When an O atom (bonded to 1 In, 1 Ga and 2 Zn at 1.95 to 2.23 Å) in melt-quenched amorphous InGaZnO4 (quench rate 270 K/ps) (defect-free, melt-quenched sample 4) is calculated with r2SCAN with semicore states (remark: such values missed their lab check; a learned potential made the glass), the ¹⁷O quadrupole coupling constant (C_Q) is 2.58 MHz.